[HISS] Tb2Fe2CSi2 (space group #12): density of states within about 0.2 eV of the Fermi level = 0.247 states/eV per atom, spin polarisation near the Fermi level = 8.19 %, largest spin moment on one atom = 6.020 μB
[HSE] La5AgZn4 (space group #123): density of states within about 0.2 eV of the Fermi level = 0.824 states/eV per atom
[SCAN+rVV10] TiMo3 (space group Fm-3m), (110) surface, 11.0 Å film (remark: doubtful): density of states within about 0.2 eV of the Fermi level = 0.859 states/eV per atom
[LDA] InSn (space group #187), (11-20) face, 4.9 Å thick film (remark: doubtful): density of states within about 0.2 eV of the Fermi level = 0.626 states/eV per atom
[r²SCAN] Sr2CaIr (space group #62), (0 1 0) face, 9.7 Å thick film: density of states within about 0.2 eV of the Fermi level = 0.366 states/eV per atom
[LDA] NiS2 (space group Pnnm), (100) surface, 4.5 Å film: density of states within about 0.2 eV of the Fermi level = 0.733 states/eV per atom
[GGA-PBEsol] La3Rh2In3 (space group #189), (10-10) face, 6.6 Å thick film (remark: doubtful): density of states within about 0.2 eV of the Fermi level = 0.794 states/eV per atom
[HSE] Al, (10-11) film, about 11 Å thick, with Cu for the outermost Al: density of states within about 0.2 eV of the Fermi level = 0.322 states/eV per atom
[r2SCAN+rVV10] IrCo3Te8 (space group #12), freestanding sheet, 1 monolayer: density of states within about 0.2 eV of the Fermi level = 0.491 states/eV per atom
[HSE] KMnTe2 (space group #119), (1 0 0) face, 8.5 Å thick film: density of states within about 0.2 eV of the Fermi level = 0.180 states/eV per atom, spin polarisation near the Fermi level = 98.71 %, largest spin moment on one atom = 4.363 μB
[mBEEF] Sc3Ir2In3, (10-10)-oriented slab, approximately 13 Å thick, indexed in the unit cell of the ordered structure: density of states within about 0.2 eV of the Fermi level = 0.635 states/eV per atom
[HSE] RuIr2Co (space group #123): density of states within about 0.2 eV of the Fermi level = 0.543 states/eV per atom, spin polarisation near the Fermi level = -13.14 %, largest spin moment on one atom = 2.228 μB
[GGA-PBEsol] Sc3As2S, (010)-oriented slab, ca. 8 Å thick: density of states within about 0.2 eV of the Fermi level = 0.283 states/eV per atom
[GGA-PBEsol] Sc3CoCu2 (space group #65): density of states within about 0.2 eV of the Fermi level = 0.689 states/eV per atom, spin polarisation near the Fermi level = 1.75 %, largest spin moment on one atom = 0.279 μB
[PBEsol+D3(BJ)] In2Al (space group #15), (0 0 1) face, 6.7 Å thick film: density of states within about 0.2 eV of the Fermi level = 0.448 states/eV per atom
[HSE] VPd2Au (space group R3m), (11-20) surface, 8.3 Å film: density of states within about 0.2 eV of the Fermi level = 0.500 states/eV per atom
[r2SCAN+SOC] Mg4Pt5Al (space group #123): density of states within about 0.2 eV of the Fermi level = 0.261 states/eV per atom
[HSE] Mg3Y3PtSi2 (space group #189), (10-10) face, 12.4 Å thick film: density of states within about 0.2 eV of the Fermi level = 0.236 states/eV per atom
[HLE17] ScV2Ga4 (space group #139): density of states within about 0.2 eV of the Fermi level = 0.560 states/eV per atom
[r2SCAN+SOC] MgNb2Ir2 (space group P4/mbm), (100) surface, 3.8 Å film: density of states within about 0.2 eV of the Fermi level = 1.380 states/eV per atom
[MS0] B2 LaAg, (1 1 0) face, 8.0 Å thick film: density of states within about 0.2 eV of the Fermi level = 0.914 states/eV per atom
[r²SCAN] Zr2TiN (space group #194), (11-20) face, 6.3 Å thick film: density of states within about 0.2 eV of the Fermi level = 1.106 states/eV per atom
[v2-sregTM] HfTiCu (space group #129), (0 0 1) face, 10.6 Å thick film: density of states within about 0.2 eV of the Fermi level = 1.389 states/eV per atom
[r2SCAN+SOC] Zr2AuAg (space group #139), (1 0 0) face, 4.2 Å thick film (remark: doubtful): density of states within about 0.2 eV of the Fermi level = 1.157 states/eV per atom